Simulation summary

Q: What does HSE06 give for WMn₂ [Fd-3m, cubic]?
A: The volume is 12 Å³ per atom.

Q: What does PBEsol give for Ti₄RuCu₃ [P4mm, tetragonal]?
A: The volume is 14 Å³ per atom.